Al₂O₃, O primary knock-on atom (PKA), α-Al2O3 structure type, 4 coordinating Al atoms, supercell of 190 atoms at 0 K, momentum imparted along [-0.77 -0.23 1 0.05], 53° from the vector to a coordinating atom, O atom 2.5 Å ahead lying 0.6 Å off the recoil line | r2SCAN molecular dynamics | maximum PKA displacement at a recoil energy of 11.9 eV: 1.24 Å | maximum PKA displacement at a recoil energy of 14.3 eV: 1.38 Å | maximum PKA displacement at a recoil energy of 17.2 eV: 1.56 Å | maximum PKA displacement at a recoil energy of 20.6 eV: 1.83 Å | maximum PKA displacement at a recoil energy of 22.6 eV: 2.09 Å | maximum PKA displacement at a recoil energy of 24.8 eV: 3.09 Å
HfO₂, Hf primary knock-on atom (PKA), monoclinic baddeleyite structure, axes a < b < c, β = 99°, bonded to 7 O, 192-atom cell at 0 K, kicked along [1 0.27 -0.19], 39° from pointing at a bonded neighbour, on a line that passes 0.9 Å from the O atom 4.3 Å ahead | r2SCAN molecular dynamics | maximum PKA displacement at a recoil energy of 35.7 eV: 3.17 Å
Si₂N₂O, O primary knock-on atom (PKA), sinoite-type, a > b > c, coordinated by 2 Si, 200-atom cell, T = 0 K, initial velocity ~3° from directly away from one bonded atom, 29° from a bond vector toward a neighbor, 99° to c, aimed to miss the N atom 2.7 Å ahead by 0.5 Å | r2SCAN molecular dynamics | maximum PKA displacement at a recoil energy of 11.9 eV: 1.28 Å | maximum PKA displacement at a recoil energy of 14.3 eV: 1.50 Å | maximum PKA displacement at a recoil energy of 17.2 eV: 1.82 Å | maximum PKA displacement at a recoil energy of 18.8 eV: 2.13 Å | maximum PKA displacement at a recoil energy of 20.6 eV: 3.23 Å
SiC [F-43m], recoiling C atom, bonded to 4 Si, 184-atom cell at 0 K, kicked along [0.75 0.4 1], 54° from pointing at a bonded neighbour, on a line that passes 1.0 Å from the C atom 2.9 Å ahead | r2SCAN molecular dynamics | maximum PKA displacement at a recoil energy of 11.9 eV: 1.61 Å | maximum PKA displacement at a recoil energy of 14.3 eV: 1.97 Å | maximum PKA displacement at a recoil energy of 17.2 eV: 2.88 Å | maximum PKA displacement at a recoil energy of 20.6 eV: 3.49 Å | maximum PKA displacement at a recoil energy of 24.8 eV: 4.49 Å | maximum PKA displacement at a recoil energy of 27.1 eV: 5.86 Å
C [Fd3̄m, #227], C primary knock-on atom (PKA), struck atom bonded to 4 C, 184 atoms per cell, 0 K, momentum transfer along [-1 -0.52 -0.09], 43° off the direction to a bonded atom, C lying 2.4 Å downrange at a lateral offset of 0.8 Å | r2SCAN molecular dynamics | maximum PKA displacement at a recoil energy of 11.9 eV: 0.88 Å | maximum PKA displacement at a recoil energy of 17.2 eV: 1.21 Å | maximum PKA displacement at a recoil energy of 20.6 eV: 1.47 Å | maximum PKA displacement at a recoil energy of 24.8 eV: 1.81 Å | maximum PKA displacement at a recoil energy of 29.7 eV: 2.16 Å | maximum PKA displacement at a recoil energy of 35.7 eV: 2.47 Å
Si3N4, recoiling N atom, β-Si3N4 structure, off the threefold axes, bonded to 3 Si, 182-atom cell at 0 K, kicked along [-0.5 1 -0.5 -0.02], 62° from pointing at a bonded neighbour, on a line that passes 0.0 Å from the N atom 4.8 Å ahead | r2SCAN molecular dynamics | maximum PKA displacement at a recoil energy of 29.7 eV: 3.00 Å
SiO2, recoiling Si atom, α-quartz structure, bonded to 4 O, 180-atom cell at 0 K, kicked about 3° off the line of one of its bonds, towards that neighbour, 3° from pointing at a bonded neighbour, 109° from the c axis, on a line that passes 0.1 Å from the O atom 1.6 Å ahead | r2SCAN molecular dynamics | maximum PKA displacement at a recoil energy of 11.9 eV: 0.64 Å | maximum PKA displacement at a recoil energy of 14.3 eV: 0.78 Å | maximum PKA displacement at a recoil energy of 17.2 eV: 0.84 Å | maximum PKA displacement at a recoil energy of 20.6 eV: 0.89 Å | maximum PKA displacement at a recoil energy of 24.8 eV: 0.92 Å | maximum PKA displacement at a recoil energy of 27.1 eV: 0.76 Å